Computed values

Crystal & Case & Theory & Total magnetic moment per atom [μB per atom] \\
\hline
CrP & slab model of the (100) surface, around 8 angstroms thick, outermost phosphorus swapped out for antimony & r2SCAN & 0.77 \\